Simulation summary

Compound & Space group & System & Theory & Remark & Result \\
\hline
Al & Fm-3m, #225 & S on Al's site at the intrinsic stacking fault on (111) & r2SCAN (VASP) & not checked against measurements; a lower structure may be missing & segregation energy at the site closest to the fault plane (negative = bound) -0.339 eV \\
surface reaction Ti(NH₃)Br₄_ads → Ti(NH₃)Br₃_ads + Br_ads on TiN(100), N/Ti termination & - & - & harmonic transition-state theory on rev-vdW-DF2 & this method missed its lab check on barriers; a lower minimum than the products' lies just after the saddle & log10(k_rev/s⁻¹) at 300 °C, per site at unit coverages 10.2 \\
gas-phase dissociative ionization e⁻ + SiI(NMe2)3 → Si(NMe2)3 + I⁺ + 2 e⁻ & - & - & B2GP-PLYP-D3(BJ)//ωB97X-D3(BJ) & not checked against measurements & 0 K thermochemical limit for the reaction 13.87 eV \\
Si–Si bond scission by HF₂⁻ in water for the silicon model cluster SiH₂(OH)–Si(SiH₃)₃ & - & microsolvated by 3 extra waters, 1 mol/L etchant, associative route & B3LYP-D4/C-PCM & this method missed its lab check & ΔG at 25 °C from the lower to the upper of the two points defining the ωB97M-V barrier 58.5 kJ/mol \\